[DFT (r2SCAN)] Cu2 S1 Te2 Zr1 [C2/m]: volume = 24.1 Å³/atom
[DFT (r2SCAN)] Co1 Sn2 Zr2 [C2/m] (remark: metallic, and in good metals electrons carry most of the heat): bulk over shear modulus = 1.96, longitudinal sound speed = 4.92 km/s, transverse sound speed = 2.71 km/s, mean sound speed = 3.02 km/s, Debye temperature = 330 K, minimum lattice thermal conductivity = 0.78 W/(m K)
[DFT (r2SCAN)] MgWFe4 [F-43m]: calculated band gap = 0.00 eV
[r²SCAN+rVV10] Co2 I1 Pr2 [P6_3/mmc]: reflectance (450 nm) = 46 %, reflectance (550 nm) = 47 %, reflectance (633 nm) = 45 %, reflectance (650 nm) = 44 %